Compound, Space group, System, Theory, Remark, Si-29 contact hyperfine constant [MHz], Anisotropic part b of the silicon-29 hyperfine interaction (where A∥ = a + 2b) [MHz]
diamond cubic silicon, -, "Ca at an interstitial site, charge 0, spin 1, about C3v symmetry, nucleus: Si with 4 Si at 2.35 to 2.36 Å, 5.99 Å from the atom with the most spin, mean of 3 alike", r2SCAN on HSE06 geometries, "probably depends on the cell's size; rough, as it's sensitive to the k-mesh; the isotropic part lacks core polarization", -12.1, -0.12
4H-silicon carbide, "P63mc, No. 186", "substitutional vanadium impurity at the Si site adjacent to a substitutional Cl impurity at the C site, 4H polytype, charge -1, spin 3/2, on the hexagonal site of C and the hexagonal site of Si, about Cs symmetry, nucleus: Si with 4 C at 1.85 to 1.90 Å, 2.78 Å from the atom with the most spin, mean of 2 alike", r2SCAN on HSE06 geometries, the isotropic part lacks core polarization, -8.08, 0.80